Simulation summary

## BaSrAuN in Cmcm
r2SCAN results
net magnetic moment: 0.00 μB/atom

## monoclinic wolframite ScNbO₄
r2SCAN results
shear modulus: 69 GPa
Young's modulus: 184 GPa

## Cs₃AlTe₃ (cesium aluminum telluride) in P2₁/c
HSE06 results
theoretical band gap: 3.07 eV

## Ho-Cd compound HoCd₄ in Imma, (100)-oriented surface
r2SCAN results
surface energy: 0.83 J/m2

## Zr2Ta3Ge4 in P21/c, compare: elements
RPBE results
volume in RPBE: 17.97 Å³ per atom
formation energy in RPBE: -0.581 eV per atom

## Mn-Al compound Mn₃Al₄ in Immm
r2SCAN+DMFT at 600 K with a fixed double counting, paramagnetic results
paramagnet's gap by DMFT: 0.0 eV
largest instantaneous local moment along one axis by DMFT: 2.81 μB
paramagnet's largest lasting local moment along one axis by DMFT: 2.19 μB

## Cu₃Nb₂O₈ (copper niobium oxide) in P-1
r2SCAN results
net magnetic moment: 0.00 μB/atom

## Ho₃AlC₃ (holmium aluminum carbide) in Pmma, (210)-oriented surface
r2SCAN results
surface energy: 1.14 J/m2

## Zr₂Mn₄P₃ (zirconium manganese phosphide) in Amm2
r2SCAN results
volume: 14.9 Å³/atom

## TaReSi in Ima2, (110) surface
r2SCAN results
surface energy: 2.60 J/m2

## Ni-Be-Zn compound NiBe₄Zn in F-43m
r2SCAN results
volume: 8.8 Å³/atom

## K6Si2OS6 in P21/c
r2SCAN results
volume: 26.4 Å³/atom

## Sr₃B₂S₆ in C2/c
r2SCAN results
bulk modulus: 39 GPa

## Zr-Co compound Zr₃Co in Cmcm
PBEsol+DMFT at 600 K with a fixed double counting, paramagnetic results
paramagnet's gap by DMFT: 0.0 eV
mass enhancement by DMFT: 1.07
electronic heat capacity coefficient γ by DMFT, per formula unit: 12.8 mJ/(mol K²)
instantaneous local moment by DMFT: 1.435 μB
lasting local moment by DMFT: 0.13 μB

## Ca₂MoO₄ (calcium molybdenum oxide) in Pbca
HSE06 results
theoretical least direct gap: 1.75 eV

## C14 TiMn₂, (21-30)-oriented surface
r2SCAN results
surface energy: 2.25 J/m2

## V7W in R-3m, (0001) surface
r2SCAN results
work function: 3.74 eV

## Th-Cr-Al compound ThCr₄Al₈ in I4/mmm
r2SCAN results
volume: 16.5 Å³/atom

## LiNiMnO4 in Imma
HSE06 results
volume: 9.4 Å³/atom

## NaBiSe₂ (sodium bismuth selenide) in R-3m
the RPA on formation and cohesion (on r2SCAN's orbitals) results
formation energy by the RPA: -0.85 eV per atom
cohesive energy by the RPA: 2.91 eV per atom

## RbBa₂I₅ (rubidium barium iodide) in P2₁/c
diffusion Monte Carlo on cohesion (with LDA's fixed nodes, against r2SCAN) results
correction by diffusion Monte Carlo to the cohesive energy: 0.10 eV per atom

## PbCdF₆ (lead cadmium fluoride) in R-3
r2SCAN results
density: 5.76 g/cm³
energy above competing phases: -21 meV/atom
cohesive energy: 3.39 eV/atom

## CaZrGeO₅ in P-1
HSE06 results
net magnetic moment: 0.00 μB/atom

## antiperovskite K₃OBr, compare: mixture
PBEsol results
volume in PBEsol: 27.57 Å³ per atom
formation energy in PBEsol: -1.346 eV per atom